Simulation summary

D03 Cu₃Al, Bi substituting for Al, substituted fraction x = 1/8
functional: r2SCAN
DOS near EF (about ±0.4 eV): 0.268 states/eV per atom

Ti3Sn2N5(100) surface (C2/m), thickness t = 10.0 Å
functional: LDA
DOS near EF (about ±0.2 eV): 0.253 states/eV per atom

TiPt2S2Se4 (P-3m1), neutral Pt-on-Ti antisite, 36-atom cell, from the pure elements
functional: HSE06+D3(BJ)
remark: doubtful: it includes the strain energy of another functional's geometry
formation energy E_f: 3.68 eV

Hf2NbGa, (110)-oriented slab, ~7 Å thick, outermost Ga replaced by Al
functional: v2-sregTM
DOS near EF (about ±0.2 eV): 1.065 states/eV per atom

PbMn2Br6 (C2/m), isolated sheet, layer count 1
functional: rVV10
formation energy from the elements: -0.97 eV atom⁻¹

Ca2Mn3FeC4 (C2)
functional: r2SCAN
remark: doubtful: it includes the strain energy of another functional's geometry
energy of mixing ΔE_mix (reference states: CaFe2C2 and CaMn2C2, both in space group Fddd): 2.868 meV/atom

LaPtRhGe2, (100) film, about 8 Å thick (on the ordered crystal's own axes)
functional: optB88-vdW
vacuum work function: 4.14 eV

CaNi5Al7 (C2), Ga substituting for Al (next to 6 Al and 4 Ni), 1 in 14
functional: HSE06
substitution energy: 0.15 eV

Nb2Co2In(100) surface (P4/mbm), thickness t = 7.0 Å
functional: HSE06
vacuum work function: 3.90 eV

GdNbO4 (C2/c), Br_O defect (3-fold site), substituted fraction x = 1/16
functional: r2SCAN
remark: doubtful: it includes the strain energy of another functional's geometry
substitution energy: 5.43 eV

PdAu4In (C2/m), neutral V_Au defect (next to 7 Au, 3 In and 2 Pd), 36-atom supercell
functional: vdW-DF-C09
DOS near EF (about ±0.4 eV): 0.321 states/eV per atom

beta-V2O5 (P21/m), Li substituting for V (4-fold site), 1 in 8
functional: rVV10
cell spin magnetic moment: 4 μ_B
maximum site-projected spin moment: 0.969 μ_B